First-principles data

[r²SCAN] TaP (I41md), free-standing 0.92 nm diameter [110] nanowire, 20 atoms per repeat, as Ta10P10 (remark: not checked against measurements): energy per atom relative to the bulk crystal at 0 K = 1.027 eV/atom, excess energy per unit nominal surface area at 0 K = 2.41 J m-2